Calculated properties

compound  system  theory  remark  ¹⁷O quadrupole coupling C_Q (eQV_zz/h) [MHz]
amorphous InGaZnO4  O atom (bonded to 1 In and 3 Zn; 2.90 Å from the defect) at an O vacancy holding one H (charge -1; as H on metal; the missing O was bonded to 1 In and 3 Zn; nearest metals In at 1.4 Å, Zn at 2.2 Å, Zn at 2.4 Å, Zn at 3.0 Å and In at 3.2 Å)  LAK on r²SCAN geometries  such values missed their lab check; a learned potential made the glass; metals trap two of the electrons, and in HSE06 such forms are almost never as stable as charge +1; includes a lasting rearrangement of the glass  0.91